Computed values

| Compound | Space group | Method | Effective mass of electrons [mₑ] |
|---|---|---|---|
| orthorhombic Ag₂CdGeS₄ | Pna2₁ | r²SCAN | 0.18 |